adsorbate-free GaAs(110), recoil ejection of Ga from the surface, Ga recoil of 6.752 eV, one trajectory, polar 25° from the outward normal, azimuth random among open directions, Ga 0.66 Å below the topmost atom with 3 bonds to surface As atoms, 1.35 nm² cell, 0 K
functional: r²SCAN molecular dynamics
pull-back force on Ga at 128.36 fs: 0.78 eV/Å
pull-back force on Ga at 154.63 fs: 0.57 eV/Å
pull-back force on Ga at 188.46 fs: 0.24 eV/Å

clean (101̄0) surface of AlN, reaction N2H4(g) → NH2* + NH2* (dissociative adsorption; NH2 goes to the Al atom and NH2 to the N atom) at two bonded surface atoms (bare Al and bare N), cell cross-section 1.23 nm² parallel to the surface
functional: HSE06-D3(BJ)//r²SCAN+rVV10
remark: r2SCAN+rVV10 missed its lab check on barriers; a lower path may exist; a spin crossing wasn't calculated; one fragment hasn't reached its own site
surface reaction barrier from the adsorbed reactant, E_act: 1.88 eV
energy of the transition state above the separated reactants: -0.80 eV

CoSi2, open step along [11-2] on the (111) surface, fluorite structure, unreconstructed, terrace ending in a whole Si-Co-Si layer, one layer high, from the vicinal (597) surface with terraces 13.2 Å wide, third lowest-energy edge termination in PBEsol at midway chemical potentials, whose least coordinated atom is Co with 4 neighbours, with 1 fewer Si atom per period than the crystal and its terraces would have
functional: PBEsol
remark: such dipoles came out smaller than the few measured ones
step-edge dipole p_step per unit cell along the step (positive if the work function drops): 0.732 D

the reaction MoOCl3* → MoOCl2* + Cl* on Mo(110) precovered with 7.1 CH3 per nm², 1.12 nm² cell
functional: harmonic transition-state theory on r²SCAN+rVV10//rev-vdW-DF2
remark: the same calculation in rev-vdW-DF2 missed its lab check on clean surfaces' barriers; the barrier may be too high, as the path starts above the reactants' lowest state; the saddle has no imaginary mode on a rigid slab; the layer rearranges into a higher form than its reference, and a lower one may exist; an earlier saddle may be higher; may be too fast, as any rise to the separated fragments isn't counted
log10 of the probability of reaction per impinging gas molecule at 300 °C, provided the layer does not block it: 0.0

polar o-ZrO₂ with 3.12% of the cations replaced by Zn and 1.56% of the O sites left vacant as compensation, uniform switching with polar-spacer interchange, (111) film, ε_biax = +2%, one quasirandom Zr₃₁ZnO₆₃ cell
functional: HSE06 on r²SCAN+rVV10 geometries
remark: not checked against measurements
energy barrier for polarization reversal: 23.9 meV per formula unit

orthorhombic SBT [No. 36], Cr interstitial (Crᵢ)
functional: r²SCAN with HSE06 band edges
remark: a lower state may be missing
zero-phonon line (ZPL) for electron capture at q = +5: 1.92 eV
relaxation energy E_rel (electron capture, initial charge +5): 1.05 eV
average vibrational quantum for electron capture by a centre of charge +5: 74 meV
classical electron capture barrier ΔEb (initial charge +5): 0.18 eV
emission bandwidth at 300 K for electron capture by a center of charge +5: 0.69 eV

RhSi [Pnma], free-standing 0.79 nm diameter [100] nanowire, 20 atoms per repeat, as Rh10Si10, 300 K, current along the wire
functional: PBEsol on rescaled r²SCAN geometries
remark: not checked against measurements; partly reconstructed from the ideal cut
ballistic-limit conductance (chemical potential shift Δμ = -0.2 eV): 1.75 G₀
ballistic-limit conductance (chemical potential shift Δμ = -0.1 eV): 2.12 G₀
ballistic-limit conductance (chemical potential shift Δμ = +0.1 eV): 1.56 G₀
ballistic-limit conductance (chemical potential shift Δμ = +0.2 eV): 2.10 G₀

H-terminated Si(100)-(2×1) with one H per dimer atom, reaction Si-H* + InCl3 → Si-InCl2* + HCl (ligand exchange on a hydrogen-ended surface), calculated in a cell of 1.18 square nanometers
functional: HSE06-D3(BJ)//r²SCAN+rVV10
remark: its k-points omit Γ, so the gap may be too wide
calculated energy gap of the unreacted thin slab including surface states: 2.12 eV
E_HOMO − E_vac of the slab before the reaction step: -5.49 eV
pre-reaction slab LUMO (vs. vacuum): -3.37 eV

one H2 molecule on free-standing graphene with a divacancy whose 4 rim atoms each carry one H, at the transition state for permeation
functional: r²SCAN+rVV10
COM distance from the sheet midplane: 0.00 Å
in-plane distance from the molecule's centre of mass to the defect centre: 0.00 Å
tilt angle of the molecular axis from the sheet normal: 87 °
sum of the net atomic Bader charges in the molecule: 0.00 e
minimum H(molecule)–C(membrane) separation: 1.88 Å
minimum distance between any H atom of the molecule and any H atom of the sheet: 1.63 Å

monoclinic zirconium oxide, Mg–Hf defect pair (Mg_Zr–Hf_Zr), charge -1, spin 1/2, about C1 symmetry, nucleus: O with 1 Hf at 2.05 Å and 2 Zr at 2.08 to 2.21 Å, 2.68 Å from the atom with the most spin
functional: r²SCAN on HSE06 geometries
remark: this charge is never the stable one; the sign means little, as η is near 1
electric quadrupole interaction constant eQV_zz/h of O-17: -1.48 MHz

transfer of one hydrogen atom from HCOOH* to the surface, leaving COOH*, on Ru(0001) initially covered with 1.9 Cp rings/nm², 1.59 nm² of surface per periodic cell
functional: optB88-vdW//rev-vdW-DF2
remark: the same calculation in rev-vdW-DF2 missed its lab check on clean surfaces' barriers
ETS − EIS, with the adsorbed reactant as initial state: 0.30 eV
reverse barrier referenced to the products adsorbed separately: 1.11 eV

4H-silicon carbide, Sc–P defect pair (Sc_Si–P_Si), 4H polytype, charge +1, spin 1/2, on the quasi-cubic site of Si and the quasi-cubic site of Si, about C1 symmetry, nucleus: P with 4 C at 1.75 to 1.83 Å, part of the defect, 5.14 Å from the atom with the most spin
functional: HSE06
remark: the isotropic part lacks core polarization
³¹P principal hyperfine coupling constant (smallest in magnitude): 1.03 MHz
³¹P principal hyperfine coupling constant (intermediate in magnitude): 1.09 MHz
³¹P principal hyperfine coupling constant (largest in magnitude): 1.99 MHz